[r²SCAN] Cu2In3 (space group C2/m): unit cell dimension a = 5.682 Å, cell length b = 3.227 Å, c = 10.74 Å, D_calc = 8.066 g/cc, mean distance to the closest neighbouring atom = 2.724 Å, conventional unit cell angle β = 99.72 degrees